Simulation summary

1. SnSi4Ge5 (space group Cm): revPBE+D3(BJ) calculated largest spacing between adjacent energy levels near the Fermi level 0.489 eV, calculated HOMO-LUMO energy gap ΔEHL 0.489 eV
2. Cd3SSeTe (space group Cm, no. 8): PET-MAD-S 1.6 (machine-learned potential) V/N 29.6 Å³ per atom
3. Sc2TaNbO8 (space group Cmmm), (010) surface, 10.4 Å film: GGA-PBEsol calculated band gap 1.84 eV
4. ordered Sn0.0625Ge0.3125Si0.625 (space group P1, no. 1): AM05 ΔHf 0.04 eV/atom
5. rock-salt BaTe, neutral carbon interstitial, 32-atom supercell: PBE+D3(BJ) net magnetic moment of the simulation cell (spin only) 2 μB, maximum site-projected spin moment 0.657 μB
6. InF3 (space group R-3c, no. 167), substitutional tin impurity at the indium site, 1 of 8 replaced: GGA-PBEsol (remark: doubtful) net magnetic moment of the simulation cell (spin only) 0.407 μB, maximum site-projected spin moment 0.131 μB
7. Co3Ir (space group Cmc21, no. 36), (110) face, film thickness 4.4 Å: PW91 electronic DOS in a window of about ±0.2 eV centered on the Fermi energy 1.315 states/eV per atom, degree of spin polarisation around EF -62.42 %, maximum site-projected spin moment 1.923 μB
8. ordered Sc0.5Al0.5N (space group P4/mmm, no. 123), (110) face, film thickness 8.7 Å: GGA-PBEsol ionization potential (IP) 3.73 eV